Calculations on a free-standing ZrO₂ slab (parent phase: monoclinic P21/c, orientation: (001), cation layers: 6) (HCl adsorbed on both faces, 1 per 27 Å² on each) with PBEsol on r2SCAN+rVV10 geometries (remark: not checked against measurements; sensitive to the arrangement of H) yield a vacuum-level difference ΔE_vac between the two sides (absolute value) of 0.04 eV.
Calculations on a free-standing HfO₂ slab (parent phase: monoclinic P21/c, orientation: (001), cation layers: 6) (H₂O adsorbed on both faces, 1 per 26 Å² on each) with r2SCAN+rVV10 (remark: not checked against measurements; sensitive to the arrangement of H) yield a vacuum-level difference ΔE_vac between the two sides (absolute value) of 0.00 eV and an ionization potential change ΔI compared with the bare slab (bulk valence band top to vacuum level, both faces averaged) of -0.67 eV.
Calculations on a free-standing (001) film of 6 cation layers cut from monoclinic (P21/c) Hf0.5Zr0.5O2 (Hf and Zr in alternate planes, with 4 H2O taken up on each face per 27 Å² cell) with LDA on r2SCAN+rVV10 geometries (remark: not checked against measurements; some molecules are loosely bound and turn easily; sensitive to the arrangement of H) yield a vacuum-level difference ΔE_vac between the two sides (absolute value) of 1.51 eV.